| crystal | symmetry | observed | functional | remark | calculated electronic band gap [eV] |
|---|---|---|---|---|---|
| TlIn<sub>3</sub>S<sub>5</sub> | C2/m | - | HSE06 | - | 2.56 |
| NiAs-type BaO | P63/mmc | BaO (Fm-3m): band gap = 4.2 eV (single crystal) | HSE06 | - | 3.80 |
| Tb<sub>2</sub>Hf<sub>2</sub>O<sub>7</sub> | Fd-3m | - | HSE06 | 4f levels left out | 4.81 |
| kesterite Ag<sub>2</sub>ZnSnS<sub>4</sub> | - | - | HSE06+D3 | - | 1.74 |
| BaTeS<sub>3</sub> | Pnma | - | HSE06 | - | 2.68 |
| Ba2YAgO4 | P4/mmm | - | G0W0 with spin-orbit coupling | - | 3.43 |
| Hf<sub>4</sub>RuCu | P4/mmm | - | r2SCAN | - | 0.00 |
| Ca3In2O6 | I4/mmm | - | HSE06 | - | 2.37 |